{"formula": "monoclinic HfO2", "sg": "P21/c", "case": "Nb on Hf's site next to interstitial O, charge -1, atom: O with 1 Nb at 2.00 Å, 2 Hf at 2.17 to 2.23 Å and 5 O at 2.28 to 2.57 Å, part of the defect", "xc": "HSE06 ΔSCF on r²SCAN geometries", "remark": "such values missed their lab check", "O 1s binding energy minus its site-averaged value in the defect-free lattice [eV]": -0.97}
{"formula": "Hf substituting for Ni in amorphous Ni₅₅W₄₅", "case": "mean over sites", "xc": "PBEsol on r²SCAN geometries", "remark": "not checked against measurements; a learned potential made the glass; some hops differ from the host atom's; only 2 sites gave a value; sites were chosen for an easy hop of the host's atom", "E_bind to an adjacent Ni vacancy (> 0 for attraction) [eV]": 0.24}
{"formula": "zinc-blende indium phosphide", "sg": "No. 216", "case": "interstitial Ti (Tiᵢ) diffusion, path: the lowest for long-range travel, charge +4", "xc": "DFT-r2SCAN", "remark": "this method missed its lab check", "Em(ΔV/V0 = -1.5%, hydrostatic strain) [eV]": 2.230, "Em(ΔV/V0 = +1.5%, hydrostatic strain) [eV]": 2.183, "lowest migration barrier over all orientations under -2% biaxial strain in the (001) plane [eV]": 2.208, "lowest migration barrier over all orientations under +2% biaxial strain in the (001) plane [eV]": 2.151, "Em under [110] uniaxial stress at -1% strain (most favourable orientation) [eV]": 2.201, "Em under [110] uniaxial stress at +1% strain (most favourable orientation) [eV]": 2.191}
{"formula": "elementary step AlH(CH₃)₂* → AlH(CH₃)* + CH₃* on IrAl(110) (Al/Ir termination) precovered with 7.8 CH₃ per nm²", "case": "1.02 nm² cell", "xc": "optB88-vdW//rev-vdW-DF2", "remark": "the same calculation in rev-vdW-DF2 missed its lab check on clean surfaces' barriers; the saddle has no imaginary mode on a rigid slab; the surface itself rearranges; the layer rearranges into a higher form than its reference, and a lower one may exist; any barrier to entering the layer is left out", "saddle-point energy with respect to the gaseous reactant [eV]": 1.06}